{"formula": "chlorinated (-111) face of monoclinic-phase HfO2 with 2.3 singly coordinated and 6.9 bridging Cl ligands per nm²", "case": "reaction Cl* + MoF6 → F* + MoF5Cl, 1.31 nm² cell, gas at 10 Pa", "xc": "transition-state theory on optB88-vdW//r²SCAN+rVV10", "remark": "r2SCAN+rVV10 missed its lab check on sticking probabilities; includes the strain of a crowded layer; the saddle covers only part of the step", "Arrhenius parameter E_a for the rate constant from the adsorbed state at 250 °C [eV]": 0.92, "log k (base 10, k in s⁻¹) for the surface reaction from the adsorbed state at 250 °C": 1.5, "log10(k_rev/s⁻¹) at 250 °C": 0.6, "log10 of the reaction probability at 250 °C": -11.2}